First-principles data

At the MACE-MPA-0 (machine-learned potential) level, Ru2Pt4CoCu [C222, no. 21] (remark: without LO-TO splitting) shows a highest phonon wavenumber at q = 0 (without LO–TO splitting) of 208 cm-1.